Simulation summary

[harmonic transition-state theory on r²SCAN+rVV10//rev-vdW-DF2] reaction Ru(cymene)(chd)* → Ru(cyclo[C(CH(CH2)(CH3))CHCHC(CH3)CHCH])(chd)* + H* on Ru(10-15) precovered with 0.6 cymene per nm², 1.69 nm² cell, chd: 1,3-cyclohexadiene, cymene: p-cymene (remark: the same calculation in rev-vdW-DF2 missed its lab check on clean surfaces' barriers; the search may have missed a lower arrangement of the layer; may be too fast, as any rise to the separated fragments isn't counted): log10 of the reactive sticking probability at 300 °C, assuming no blocking by the layer = 0.0
[harmonic transition-state theory on optB88-vdW//rev-vdW-DF2] the reaction HCOOH* → HCOO* + H* on Mo(110) precovered with 1.8 CH2CHCHCH2 per nm², 1.12 nm² cell (remark: the same calculation in rev-vdW-DF2 missed its lab check on clean surfaces' barriers; the layer has a lower arrangement that the search missed; any barrier to entering the layer is left out): log10 of the reactive sticking probability at 300 °C, assuming no blocking by the layer = 0.0